MgCdSe2 [P3m1] was studied in LDA, where its harmonic mean of the directional hole effective masses equals 0.325 m_0.
Within GGA-PBEsol, zinc-blende GaP [F-43m] (on the lattice of AlP) is found to have a harmonic mean of the directional hole effective masses of 0.200 m_0. Experimentally, unstrained GaP (F-43m) has a hole mass of 0.5 m_e (mean value).